1. unsupported (110) nanosheet comprising 8 cationic layers of m-HfO2 (P21/c), each surface carrying 2 added H2O per 38 Å²: r²SCAN+rVV10 (remark: not checked against measurements; sensitive to the arrangement of H; the k-mesh can miss a band edge) electron affinity (from the bulk band edge, mean of both faces) 1.19 eV
2. a free-standing (100) film of 2 cation layers cut from monoclinic (P21/c) ZrO2, bare: r²SCAN+rVV10 (remark: not checked against measurements; the k-mesh can miss a band edge) electron affinity (from the bulk band edge, mean of both faces) 3.34 eV